First-principles data

At the r2SCAN with HSE06 band edges level, the Nb6C5/3C-SiC (110) metal-semiconductor junction (remark: this method failed its lab check) shows a φ_Bn of 0.59 eV and a φ_Bp of 1.63 eV.

According to r2SCAN+rVV10 with HSE06 band edges, Fm-3m Pb(100) on P42/mmc PtS(101) (remark: this method failed a lab check: a barrier's change between two metals on one substrate) has a φ_Bn of 0.81 eV and a φ_Bp of 0.75 eV.